Calculated properties

- Mo(111) with adsorbed MoOCl$_2$: r2SCAN+rVV10//rev-vdW-DF2 (remark: the same calculation in rev-vdW-DF2 missed its lab check on binding energies) ΔG of adsorption at 200 °C and a pressure of 10 Pa, harmonic adsorbate model -5.38 eV, ΔG of adsorption at 300 °C and a pressure of 10 Pa, harmonic adsorbate model -5.08 eV, ΔG of adsorption at 400 °C and a pressure of 10 Pa, harmonic adsorbate model -4.78 eV
- amorphous InGaZnO$_4$ cooled from the melt at 3 K/ps, H atom (neighbours Zn at 1.69 Å (which has 3 O), Zn at 1.87 Å (4 O), In at 2.18 Å (5 O); nearest O at 2.42 and 2.58 Å) at interstitial H (charge -1; as H on metal; nearest metals Zn at 1.7 Å, Zn at 1.9 Å, In at 2.2 Å, Ga at 2.7 Å and Ga at 3.1 Å): DFT-r2SCAN (remark: such values missed their lab check, which had only other elements; a learned potential made the glass; usually not the lowest form at this charge; includes a lasting rearrangement of the glass) nuclear quadrupole coupling constant C_Q of ²H 0.041 MHz, asymmetry η$_Q$ of the quadrupole coupling tensor 0.73
- an antiparallel bilayer of CdI2-type ZnCl2 on H-MoTe2 in AbA CbA stacking, sites lettered from the bottom, anions in capitals, strained to a common lattice: optB86b-vdW (remark: not checked against measurements) energy of the valence band top measured from the vacuum level above -4.912 eV, vacuum-aligned CBM (top-side vacuum reference) -3.779 eV
- Ga-Zn-O in the amorphous phase (Ga:Zn at. ratio 2:1), O atom (neighbours Ga at 1.88 Å (which has 4 O), Ga at 1.93 Å (3 O), Zn at 2.10 Å (5 O), Zn at 2.19 Å (4 O); 2.89 Å from the defect) at an O vacancy holding one H (charge 0; as H on metal; the missing O was bonded to 2 Ga and 1 Zn; nearest metals Ga at 1.7 Å, Ga at 2.1 Å, Zn at 2.2 Å, Ga at 3.1 Å and Ga at 3.3 Å): HSE06 on r2SCAN geometries (remark: a learned potential made the glass; it may ionize in a larger cell; this form is never the stable one in HSE06) s contribution to the local spin moment in the PAW sphere 0.009 electrons, p spin population ρ$_p$ inside the atom's PAW sphere 0.053 electrons
- GaTe (monolayer, free-standing), defect: V_Te: DFT-HSE06 (remark: a charge is only barely stable) stable charge state at midgap Fermi level 0.00 e, most positive stable charge state 2 e, lower limit of the stable charge-state range -2 e
- surface-bound NO on the mixed Al/Co-terminated (110) plane of CoAl, 0.91 nm² of surface per periodic cell: r2SCAN+rVV10//rev-vdW-DF2 (remark: not checked against measurements; lies above a mixture of thinner and denser layers in rev-vdW-DF2; the energy of spin polarization is rev-vdW-DF2's; the slab's lower magnetic state isn't used) mean adsorption energy per adsorbate at 11.0 per nm² (negative values mean binding) -2.16 eV
- gaseous 4-CF3C6H4NH2, name: 4-(trifluoromethyl)aniline: binary-encounter-Bethe (BEB) theory on Hartree-Fock orbitals with an ωB97M-V threshold (remark: not checked against measurements) rate coefficient for ionization by electron impact (Maxwell–Boltzmann distribution, k_BT_e = 2 eV) 5.2e-16 m³/s, rate coefficient for ionization by electron impact (Maxwell–Boltzmann distribution, k_BT_e = 3 eV) 3.4e-15 m³/s, rate coefficient for ionization by electron impact (Maxwell–Boltzmann distribution, k_BT_e = 5 eV) 2e-14 m³/s, rate coefficient for ionization by electron impact (Maxwell–Boltzmann distribution, k_BT_e = 10 eV) 1e-13 m³/s
- unsaturated Ga bond with As_2O back-bonds near the interface of Al$_2$O$_3$ on cation-terminated In$_{0.5}$Ga$_{0.5}$As(001), 0.5 Å into the In0.5Ga0.5As from interface 1, the upper cation-terminated (001) face of In0.5Ga0.5As against Al2O3, total charge -1, reaction: Ga-H + H in a bond of the channel → bare Ga + H2: HSE06 + transition-state theory with a kT/h prefactor (remark: one path at one site in one model; the bonds that change differ from those named; not checked against measurements) log10 of the zero-point-energy-corrected forward reaction frequency in Hz (s⁻¹) at 125 °C 6.6, log10 of the zero-point-energy-corrected forward reaction frequency in Hz (s⁻¹) at 400 °C 9.4, log10 k$_r$ (s⁻¹, ZPE-corrected, T = 125 °C) 8.7, log10 k$_r$ (s⁻¹, ZPE-corrected, T = 400 °C) 10.6